Simulation summary

Q: What does LAK on r²SCAN geometries give for the 99 O atoms in amorphous mixed oxide of indium, gallium and zinc in the atomic proportions 1:2:1 (defect-free quenched configuration #2) (remark: such values missed their lab check; a learned potential made the glass)?
A: The avg. ¹⁷O QCC magnitude (C_Q, all sites) is 3.94 MHz, the ⟨abs(C_Q)⟩ of ¹⁷O over the 64 sites with 3 metal–O bonds each is 4.55 MHz and the ⟨abs(C_Q)⟩ of ¹⁷O over the 35 sites with 4 metal–O bonds each is 2.81 MHz.

Task: estimate the TASK on r²SCAN geometries result for B-substituted 4H-SiC (P63mc, dopant concentration 7.6×10²⁰ cm⁻³, 1.56% of C positions) (charge-neutral periodic doping, quasicubic site bonded to 4 silicon atoms, cell fixed to the undoped r2SCAN lattice, dopant site symmetry 3m, no spin-orbit interaction) (remark: not checked against measurements; another form is close in energy, and other methods may prefer it; its carriers are neither clearly free nor bound).
Answer: doping-induced shift of the lowest level of the split conduction band edge (minority spin) 0.022 eV, spectral weight carried by the lowest level split from the bottom of the conduction band, for minority spin 65 %, shift of the second-lowest minority-spin CBM-derived level upon doping 0.095 eV and minority-spin spectral weight carried by the second-lowest level arising from the splitting of the conduction band minimum (CBM) 32 %

Task: estimate the transition-state theory on rev-vdW-DF2//r²SCAN+rVV10 result for the reaction Ru(C6H6)(chd·H)* + H2 → RuH(C6H6)(chd·H)* + H* (with that H on an atom that held the fragment, and then RuC12H16 leaves to the gas) on amorphous SiO2 with 4.1 OH per nm², carrying the product of O-H* + Ru(C6H6)(chd) → O-Ru(C6H6)(chd·H)* (1.45 nm² supercell, gas pressure 10 Pa) (remark: not checked against measurements; one patch of a glass that a learned potential made; the precursor's own reaction is doubtful; the reference surface relaxed to a lower form; the slab has a lower form; with estimated vibrations).
Answer: Arrhenius desorption energy E_des of the gaseous product, T = 250 °C 1.18 eV and log10 of the desorption rate constant of the gaseous product in s⁻¹ at 250 °C 7.8

Q: What does rev-vdW-DF2 give for Pd(111) with one top-layer Pd atom replaced by Ag (remark: this method missed its lab check on pure metals)?
A: The Ag-for-Pd substitution energy vs. solid silver and palladium is -0.33 eV and the seg. energy (ref. like site at depth 4.5 Å, negative favors this site) is -0.31 eV.

Task: estimate the r²SCAN result for an O atom (bonded to 2 In and 2 Zn at 1.92 to 2.18 Å) in amorphous mixed oxide of indium, gallium and zinc in the atomic proportions 1:1:2 (defect-free quenched configuration #5) (remark: such values missed their lab check; a learned potential made the glass).
Answer: NQCC C_Q for ¹⁷O -2.35 MHz and electric field gradient asymmetry parameter 0.81

Q: What does LAK on r²SCAN geometries give for an O atom (bonded to 2 In, 1 Ga and 1 Zn; 2.87 Å from the defect) at an O vacancy (charge +2; the missing O was bonded to 1 In, 1 Ga and 1 Zn; nearest metals Ga at 2.1 Å, In at 2.5 Å, Zn at 2.5 Å, In at 3.3 Å and Ga at 3.4 Å) in underdense amorphous InGaZnO₄ of density 4.75 g/cm³ (remark: such values missed their lab check; a learned potential made the glass)?
A: The NQCC C_Q for ¹⁷O is 3.41 MHz.

Q: What does transition-state theory with Eckart tunneling on PW6B95-D3(BJ)//ωB97X-D3(BJ) give for the gas-phase abstraction Ir(acac)(CO)2 + CH3 → Ir(CH3C(O)CHC(CH2)O)(CO)2 + CH4 (acac: acetylacetonate) (remark: not checked against measurements)?
A: The decadic logarithm of the reaction rate constant in cm³ per molecule per second at 100 °C in the high-pressure limit is -16.2, the decadic logarithm of the reaction rate constant in cm³ per molecule per second at 200 °C in the high-pressure limit is -15.6, the decadic logarithm of the reaction rate constant in cm³ per molecule per second at 300 °C in the high-pressure limit is -15.2 and the decadic logarithm of the reaction rate constant in cm³ per molecule per second at 400 °C in the high-pressure limit is -14.8.

Task: estimate the r²SCAN result for Si-site Nb in beta-silicon nitride (remark: the spin is unsure; this charge state isn't settled).
Answer: Nb local moment for q = 0 (PAW sphere) 0.68 μ_B, Nb local moment for q = -1 (PAW sphere) 1.28 μ_B, Nb local moment for q = -2 (PAW sphere) 0.73 μ_B and Nb local moment for q = -4 (PAW sphere) 0.61 μ_B